Calculated properties

DFT-PBE predicts that Mg₂Cd₂Se₃Te [Cm] has a bulk modulus of 42 GPa.
revPBE predicts that hafnium(IV) silicate [P2₁] (remark: doubtful: it includes the strain energy of another functional's geometry) has an energy of formation of -2.81 eV/atom. Measurements on HfSiO4 (hafnon (zircon structure), I41/amd) find a formation enthalpy of -2050.6 kJ/mol, or -3.5422 eV/atom (298 K, drop solution calorimetry).
DFT (LDA) gives Zn₃S₂Te [P3m1] ((0001) plane strained biaxially by -1%) a lattice constant a of 3.879 Å, a lattice constant c of 9.682 Å, a density of 5.104 g/cm³, a mean distance to the nearest neighbour of 2.335 Å, a shortest distance from Te to its first shell of neighbours of 2.506 Å and a longest distance from Te to its first shell of neighbours of 2.590 Å.
DFT-PBEsol predicts that TaSbO₅ [I4mm] (under 8 GPa) has a mean electron mass of 1.24 m_e.
DFT-r2SCAN predicts that TiSiO4 [F-43m] has a volume of 20.5 Å³/atom.
DFT-PBE gives InB₂Sb₃ [P3m1] (under 1.5 GPa) a volume of 22.7 Å³/atom.
PET-OMat-S+D3(BJ) (machine-learned potential) predicts that MgSn₂Zn₃Se₆ [P31m] has a lowest optical phonon at the zone centre (negative if imaginary) of 12.26 cm⁻¹.
non-SCC DFTB (tight binding) gives beta-trisilicon tetranitride (P63/m starting geometry) a shear modulus (Hill average) of 106.3 GPa, a Young's modulus (Hill average) of 286.6 GPa, an elastic constant C11 of 457.5 GPa, an elastic constant C12 of 275.1 GPa, an elastic constant C13 of 188.5 GPa and an elastic constant C33 of 622.9 GPa. When Si3N4 (P63/m) is measured, the shear modulus is 121 GPa (ceramic, hot-pressed NC-132, with sintering additive, uncorroded), the Young's modulus is 304 GPa (β, ceramic, sintered), the C11 is 438 GPa (β, ceramic, single-crystal constants from X-ray elastic constants via Kröner model, gas-pressure sintered, X-ray diffraction sin²ψ), the C12 is 195 GPa (β, single crystal), the C13 is 127 GPa (β, single crystal) and the C33 is 574 GPa (β, single crystal).